When Al5AsSb4 (R3m) is calculated with DFT-HSE06, the calculated lowest direct bandgap is 1.120 eV.
When SrTe₂ (C2/c) is calculated with TASK, the calculated lowest direct bandgap is 0.765 eV.
When MgGaTlSe₂Te₂ (C2) is calculated with r2SCAN+SOC, the calculated lowest direct bandgap is 0.806 eV.
When ordered In₀.₂₅Al₀.₇₅N (P3m1) (P = 8 GPa) is calculated with HSE03, the calculated lowest direct bandgap is 2.447 eV.
We ran HISS on CdHOBr (P6₃mc) ((0001) biaxial strain, ε = +4.5%) and found that its calculated lowest direct bandgap is 3.550 eV.
We ran AM05 on NaInS₂ (R3̄m) and found that its calculated lowest direct bandgap is 2.015 eV.
When Ga3AlPSb3 (Amm2) (on the lattice of Ga3AlPAs3) is calculated with TASK, the calculated lowest direct bandgap is 0.666 eV.
We ran HSEsol on Na2AuBr (Fm-3m) and found that its calculated lowest direct bandgap is 1.542 eV and its direction-averaged hole mass mh (harmonic mean) is 0.315 m0.
We ran AM05 on B₂PAs (I4̄2d) and found that its calculated lowest direct bandgap is 1.289 eV.
We ran DD-PBE0+SOC on Ga₄AlBN₆ (R3) (P = 4 GPa) and found that its calculated lowest direct bandgap is 4.501 eV.
We ran DFT-HSE06 on ScIn₂S₄Br (C2/m) and found that its calculated lowest direct bandgap is 1.575 eV.
When Sn₃Pt₂S₈Se₂ (P3m1) (uniaxial strain ∥ [112̄0]: -1.5%, transverse dimensions constant) is calculated with r2SCAN+D3(BJ), the calculated lowest direct bandgap is 1.633 eV.
When ordered PbS₀.₂₅Se₀.₅Te₀.₂₅ (P4/mmm) is calculated with DFT-r2SCAN, the calculated lowest direct bandgap is 0.387 eV.
When Si₆GeC₅ (P31m) (under +3% shear between [11̄00] and [0001]) is calculated with DFT-HSE06, the calculated lowest direct bandgap is 2.203 eV, the ΔE vs. the undeformed cell is 4.177 meV/atom and the τ is 3.810 GPa.
We ran TASK on Ba2MgSe2Cl2 (I4/mmm) and found that its calculated lowest direct bandgap is 4.134 eV.
When LaPtSb (F4̄3m) (same cell size and shape as LaNiSb) is calculated with DFT-HSE06, the calculated lowest direct bandgap is 1.628 eV.